[DFT-r2SCAN] InSbY₃Al₃N₈ [Pm, No. 6] (remark: doubtful: it includes the strain energy of another functional's geometry): energy of mixing ΔE_mix (reference states: In₂Y₃Al₃N₈ and Sb₂Y₃Al₃N₈, both in space group Pm) = -12.36 meV atom⁻¹